| Compound | Space group | Case | Theory | Remark | Substitutional energy [eV] |
|---|---|---|---|---|---|
| monoclinic WAl₄ intermetallic | Cm | tin dopant on a tungsten site (SnW) (11-fold site), 1 in 6 | PBEsol | - | 2.10 |
| rhombohedral SnSi₆C₂Ge₅ | R3m | gallium dopant on a silicon site (GaSi) (site 5 of 6), 1 in 18 | PBEsol | - | 0.22 |
| orthorhombic Sr₅Ag₃ intermetallic | Fmmm | lanthanum dopant on a strontium site (LaSr) (4-fold site), 1 in 20 | mBEEF | doubtful: it includes the strain energy of another functional's geometry | 0.30 |
| SrRhPF | P4/nmm | Ga substituting for Rh, 1 in 8 | r2SCAN+SOC | - | 1.67 |
| monoclinic TeAsI | C2/m | selenium dopant on an arsenic site (SeAs), 1 in 12 | LDA | doubtful: it includes the strain energy of another functional's geometry | 0.76 |
| wurtzite GaN | P6₃mc | molybdenum dopant on a gallium site (MoGa), 1 in 18 | PBEsol | - | 3.74 |
| tetragonal bismuth copper oxide (Bi₂CuO₄) | P4/ncc | platinum dopant on a copper site (PtCu), 1 in 4 | r2SCAN | not the ground state | 0.48 |
| orthorhombic YCo₂In intermetallic | Pmma | aluminum dopant on an indium site (AlIn), 1 in 8 | PET-OMat-S (machine-learned potential) | - | -0.24 |
| monoclinic Ga₃Al₅As₆Sb₂ | Cm | tellurium dopant on an antimony site (TeSb) (next to 3 Al and 1 Ga), 1 in 6 | r2SCAN | doubtful | 0.26 |
| CsCl-type RuSi | Pm3̄m | platinum dopant on a silicon site (PtSi), 1 in 16 | PBEsol | doubtful | 2.56 |
| tetragonal Ti₃VC₂N₂ | P4/mmm | tin dopant on a vanadium site (Sn_V), 1 in 4 | optB88-vdW | doubtful: it includes the strain energy of another functional's geometry | 6.26 |
| NiAs-type TiSe | P63/mmc | Pb substituting for Ti, 1 in 18 | PBEsol | - | 4.13 |
| tetragonal LiCa₂NTe | P4/mmm | cobalt dopant on a lithium site (CoLi), 1 in 6 | MS1 | doubtful: it includes the strain energy of another functional's geometry | 1.12 |
| hexagonal barium strontium chloride (Ba₂SrCl₆) | P6̄2m | selenium dopant on a chlorine site (SeCl) (12-fold site), 1 in 36 | PBEsol | - | 3.52 |
| rhombohedral GeBi₂Te₄ | R3̄m | sulfur dopant on a tellurium site (STe) (3-fold site), 1 in 16 | r2SCAN+rVV10+SOC | doubtful: it includes the strain energy of another functional's geometry | -0.12 |
| Ba2TiOF6 | Cc | Cl substituting for F (site 2 of 6), 1 in 24 | LDA | - | 2.79 |
| tetragonal TaCoAl₅ intermetallic | P4/mmm | ruthenium dopant on a cobalt site (RuCo), 1 in 4 | r2SCAN+rVV10 | - | -0.52 |
| HfZrMoN3 | P63mc | Sn substituting for Mo, 1 in 8 | r2SCAN+SOC | doubtful: it includes the strain energy of another functional's geometry | 2.91 |
| pyrite-type PdSe₂ | - | carbon dopant on a selenium site (CSe), 1 in 16 | PBEsol | - | 3.40 |
| tetragonal strontium tin oxide (Sr₂SnO₄) | P4₂/ncm | phosphorus dopant on a tin site (PSn), 1 in 4 | r2SCAN+rVV10 | - | 1.55 |
| orthorhombic Ba₃SiCl₂ | Immm | selenium dopant on a chlorine site (SeCl), 1 in 10 | r2SCAN+D3(BJ)+SOC | doubtful: it includes the strain energy of another functional's geometry | 0.31 |
| wurtzite ZnSe | P6₃mc | zirconium dopant on a zinc site (ZrZn), 1 in 24 | HSE06 | - | 1.12 |
| Ag3AuSe2 | I4132 | P substituting for Se, 1 in 8 | r2SCAN | - | 1.02 |
| triclinic Re₂SSe₂Te | P1̄ | chromium dopant on a rhenium site (CrRe) (next to 3 Re, 1 S, 3 Se and 2 Te), 1 in 12 | rVV10 | - | -0.12 |